Simulation summary

Within r2SCAN, Nb14PtSn (Cmmm) is found to have a principal EFG component Vzz at the Sn site of -2.25 ×10²¹ V/m² and an EFG asymmetry parameter η at the Sn site of 0.78.
Within r2SCAN+U+rVV10, FeZrBr6 (No. 15) is found to have a hole effective mass along [100] of 4.1 m_0, a hole effective mass along the b axis of 28 m_0 and a hole effective mass along c of 34 m_0.